formula  symmetry  system  functional  remark  principal ¹¹B hyperfine value (smallest in size) [MHz]  principal ¹¹B hyperfine value (middle in size) [MHz]  principal ¹¹B hyperfine value (largest in size) [MHz]  core-polarization part of the isotropic ¹¹B hyperfine coupling [MHz]
BN  F-43m  interstitial N, charge 0, spin 1/2, about D2 symmetry, nucleus: B with 4 N at 1.44 to 1.60 Å, 1.44 Å from the atom with the most spin, mean of 4 alike  HSE06  in a test radical the isotropic part was over 25% off the all-electron value  7.17  7.59  22.1  -1.14